lithium zinc chloride LiZnCl3 (#12), atomically thin sheet, thickness 1 layer
functional: HSE06+D3
computed minimum vertical band gap: 6.290 eV